| formula | system | functional | remark | result |
|---|---|---|---|---|
| the reaction AlH(CH3)2* → Al(CH3)2* + H* on Al/Ni-terminated NiAl(110) precovered with 7.5 Cl per nm² | 0.94 nm² cell | optB88-vdW//rev-vdW-DF2 | this method puts whole depositions too far uphill; the layer rearranges into a higher form than its reference, and a lower one may exist | ΔE_rxn (species adsorbed separately) -0.21 eV |
| reaction AlH(N(CH3)3)* → AlH* + N(CH3)3* on Al/Cu-terminated η2-CuAl(001) (axes b < c < a) | - | RPBE//rev-vdW-DF2 | this method puts whole depositions too far uphill | ΔE_rxn (species adsorbed separately) 0.05 eV |
| the reaction SiBrI2* → SiBrI* + I* on Mo/Si-terminated tetragonal MoSi2(110) | - | optB88-vdW//rev-vdW-DF2 | not checked against measurements | ΔE_rxn (species adsorbed separately) -0.23 eV |
| reaction CH3OH* → CH3* + OH* on Ir(111) precovered with 1.9 (MeCp) per nm² | slab cell with a surface area of 1.61 nm² | rev-vdW-DF2 | not checked against measurements | ΔE_rxn (species adsorbed separately) -0.27 eV |
| bond scission in CH3F* yielding CH3* + F* on Si-terminated HfSi(210) (axes chosen so that b < c < a) | - | r2SCAN+rVV10//rev-vdW-DF2 | not checked against measurements | ΔE_rxn (species adsorbed separately) -1.82 eV |
| otherwise clean Si(001)-2×1 | reaction Ge2H5* → GeH2* + GeH3* (decomposition of an adsorbed fragment; the group's GeH3 moves to a surface Si atom that is bonded to its site, and its Ge atom bonds to a surface Si atom that is bonded to its site) at neighbouring atoms of two dimers in one row (Si-Ge2H5 and Si-H), 2.36 nm² cell | r2SCAN+rVV10 | not checked against measurements; a state with two lone dangling bonds may have a lower, spin-polarized form; other bonds change too; the reference surface relaxed to a lower form | net energy change on reaction, ΔE 0.08 eV |
| reaction Rh(CH2CHCHCH2)(Cp)* + O* → Rh(cyclo[CCHCHCHCH])(CH2CHCHCH2)* + OH* on Rh(100) | - | r2SCAN+rVV10//rev-vdW-DF2 | this method puts whole depositions too far uphill; an adsorbate's ring lies on the surface, and has nearly left its metal | ΔE_rxn (species adsorbed separately) -0.65 eV |
| Ta(NH)I3* → TaNI3* + H* on the N-terminated ε-TaN(10-11) surface | - | rev-vdW-DF2 | this method puts whole depositions too far uphill; a pose with a barely broken bond is lower | ΔE_rxn (species adsorbed separately) -1.97 eV |
| amorphous Ta2O5 with 4.7×10¹⁴ OH/cm² | reaction O-Hf(NMe2)3* + H2O → O-Hf(NMe2)2(OH)* + HNMe2 (co-reactant's ligand exchange; following O-H* + Hf(NMe2)4 → O-Hf(NMe2)3* + HNMe2; the grafted Hf is bonded to one O and one OH of the surface), in-plane supercell area 1.27 nm² | RPBE//r2SCAN+rVV10 | not checked against measurements; one patch of a glass that a learned potential made; other bonds change too; the starting surface has a lower form | energy change on going from the separated reactants to the separated products -1.34 eV; E_rxn with the gaseous product still adsorbed, relative to the separated reactants -1.16 eV; energy needed to release the adsorbed product into the gas phase -0.17 eV |
| otherwise clean AlN(10-10) | reaction GaCl2* + H* → GaCl* + HCl(g) (elimination from an adsorbed fragment; the group's Cl leaves with the other site's H) at two bonded surface atoms (Al-H and N-GaCl2), A_cell = 1.23 nm² | HSE06-D3(BJ)//r2SCAN+rVV10 | not checked against measurements; the surface rearranged as it relaxed | energy of the separated products relative to the initial state 1.19 eV |
| the reaction N2H4* → 2 NH2* on Ru(10-15) precovered with 2.2 tmm per nm² | 1.35 nm² cell, tmm: trimethylenemethane | optB88-vdW//rev-vdW-DF2 | not checked against measurements; the layer rearranges into a lower form than its reference; the layer has a lower arrangement that the search missed; the search may have missed a lower arrangement of the layer | ΔE_rxn (species adsorbed separately) -2.56 eV |
| hydroxylated α-Al2O3(0001), with 15.3 bridging OH per nm² | reaction O-H* + TaF5 → O-TaF4* + HF (first ligand exchange), 1.37 nm² cell | HSE06-D3(BJ)//r2SCAN+rVV10 | not checked against measurements | final-state energy with the by-product desorbed, referenced to the isolated reactants -1.70 eV; net energy change for adsorption plus surface reaction, starting from separated reactants and excluding product desorption -2.38 eV; energy change on desorption of the product molecule (adsorbed → gas) 0.68 eV |
| porous OSG (SiCOH) network of composition Si27C18O45H54 with three Si atoms for every two methyl groups | reaction Si-O + H2S → Si-SH + H-O of one molecule with one Si-O bond, one bond chosen as representative, 1.61 Å long, coordination 4 O at the attacked Si and 2 Si at the leaving O, angle at that O 149° | PBE0-D3(BJ) on r2SCAN+rVV10 geometries | the same calculation in r2SCAN+rVV10 missed its lab check on reaction energies; the glass is a bond-switching model | reaction energy ΔE referenced to the isolated molecule and the bare glass, negative if favorable 0.97 eV |
| clean La2O3(0001) (hexagonal polymorph) | etch step *OH + *OH → *O + H2O(g) (H2O forming from OH and a neighbouring OH; once the site has reacted with 2 HBr), A_cell = 1.20 nm² | rev-vdW-DF2//r2SCAN+rVV10 | not checked against measurements; the initial surface may have a lower form; the product is barely a minimum | reaction energy to the pre-desorption adsorbed state 1.06 eV |
| bare anatase TiO2(001) | etch step HF(g) → F (on 1 Ti) + H (on 1 O), with the surface's Ti-O parted (HF splitting its H-F bond, starting over Ti and O), 1.28 nm² slab cell | ωB97M-V//r2SCAN+rVV10 | not checked against measurements; the surface is metastable, as it has a lower form | reaction energy ΔEr from the isolated reactants to the product -2.59 eV |
| surface site with coordination number 5 on α-AlF3(01-12) | ligand transfer F* + CCl4 → Cl* + CFCl3, which hands Cl to a top Al atom (originally bonded to 5 F), 1.92 nm² slab cell | RPBE//r2SCAN+rVV10 | not checked against measurements; the ligand ends on another atom | energy change of reaction, separated reactants to products after desorption 0.20 eV; energy of the desorbed gaseous product relative to its adsorbed state -0.90 eV |